Task: estimate the r2SCAN+rVV10 shifted to the HSE06 gap result for UBr2Cl (Cmcm).
Answer: index of refraction for a-polarized light (589 nm) 3.03, refractive index at 589 nm for light polarized along b 2.01 and index of refraction along c at a wavelength of 589 nm 2.22

Q: What does r2SCAN shifted to the HSE06 gap give for BaCa2ZnS4 (Cmcm)?
A: The direct absorption onset at α = 1 μm⁻¹ is 3.66 eV, the theoretical excess of the optical onset over the energy gap is 0.62 eV, the direct absorption onset at α = 10 μm⁻¹ is 4.52 eV, the coefficient of direct absorption for 589 nm light is 0.00 per μm and the maximum theoretical PV efficiency for a 0.5-micrometer-thick absorber (direct absorption only) is 0.8 %.

Task: estimate the GW (G0W0 from r2SCAN) result for BaZnOSe (Cmcm).
Answer: theoretical Eg^dir 3.54 eV, quasi-particle pole strength at the valence band top 0.78, Z(CBM) 0.82, theoretical band gap with SOC 3.50 eV and theoretical spin-orbit-corrected direct band-gap energy 3.50 eV

Q: What does r2SCAN+rVV10 give for In4Se3S (P63mc)?
A: The density of states effective mass for electrons is 0.14 m0, the effective conduction band density of states (300 K) is 1.3e+18 cm^-3, the energy of the next conduction band above the lowest one is 0.33 eV, the mh is 0.35 m0, the hole density-of-states effective mass is 0.80 m0 and the effective valence band density of states (300 K) is 1.8e+19 cm^-3.

Q: What does r2SCAN shifted to the HSE06 gap + SOC give for K2UO4 (Pbam)?
A: The direct absorption onset at α = 1 μm⁻¹ is 4.02 eV, the theoretical excess of the optical onset over the energy gap is 0.32 eV, the direct absorption onset at α = 10 μm⁻¹ is 4.52 eV, the coefficient of direct absorption for 589 nm light is 0.00 per μm and the maximum theoretical PV efficiency for a 0.5-micrometer-thick absorber (direct absorption only) is 0.2 %.

Q: What does r2SCAN meta-GGA give for Y3Ru2Ge4 (C2/m)?
A: The ⟨ε2^inter⟩ (800–2500 nm) is 32.

Q: What does r2SCAN meta-GGA give for TiNb5C6 (C2/m)?
A: The plasma frequency ωp is 6.20 eV, the rms band velocity at the Fermi level is 6.98 ×10⁵ m/s, the ρ0λ product is 9.23 ×10⁻¹⁶ Ω m², the minimum plasma frequency is 5.81 eV, the ωp,max is 6.40 eV and the figure of merit ρλ along the optimal transport axis is 8.69 ×10⁻¹⁶ Ω m².

Task: estimate the r2SCAN meta-GGA result for TiNi6Al6 (Immm).
Answer: Bader partial charge averaged over Ti sites 1.23 e, Bader partial charge averaged over Ni sites -1.69 e and Bader partial charge averaged over Al sites 1.48 e